Simulation summary

Task: estimate the r²SCAN (CP2K, relaxed, arrangements: 3, force limit: 0.025, mesh basis: TZV2P, test path: True) result for C hopping along Si⁰-Si²⁺-O at a Si(001)/SiO2 interface, model B (entry 38: Si-Si 2.33 Å, Si-O-Si 147°).
Answer: hopping barrier 2.58 eV

Task: estimate the r²SCAN (VASP, on a learned potential's structure, mesh: 2) result for the B hop via Si2+–O–Si4+ (Si(001)/SiO2 interface, model B, crossing 21, θ(Si–O–Si) = 150°, q = +1).
Answer: hopping barrier 1.24 eV

Q: What does r²SCAN (VASP, on a learned potential's structure) give for Si migration along O-Si⁴⁺-O at the Si(001)/SiO2 interface under +0.3% strain (model A, around site 17, Si-O-Si angles 142° and 165°)?
A: The hopping barrier is 0.34 eV.

Task: estimate the HSE06 (VASP, on a learned potential's structure, spin orbit: False) result for the As jump along Si⁺–Si²⁺–O at a thick SiO2/Si(001) interface with roughness (model A, entry no. 16, r(Si–Si) = 2.37 Å, θ(Si–O–Si) = 136°).
Answer: hopping barrier 1.58 eV